Calculated properties

amorphous HfO2 on monolayer MoS2, Mo atom (bonded to 5 S at 2.36 to 2.40 Å and 1 Cl at 2.81 Å; bonded to the added Cl; 3.0 Å into the monolayer MoS2 from the other interface) at Cl on S's site with added H (charge 0; spin moment 2 μB; 0.5 Å into the monolayer MoS2 from the interface) in a stack by PBEsol ΔSCF on HSE06+D3(BJ) geometries (remark: atoms' shifts narrowly missed their lab check; one small model of the interface) → initial-state part of the Mo 3d shift (relative to the same atom without the defect) -0.59 eV, final-state (screening) part of the Mo 3d shift (relative to the same atom without the defect) -0.09 eV